DFT-PBEsol gives ordered InAs0.5Sb0.5 (space group P-4m2) a bulk modulus B of 48 GPa.
DFT (LDA) predicts that SnWO5 (space group I4mm) has an atomic volume of 19 Å³ per atom.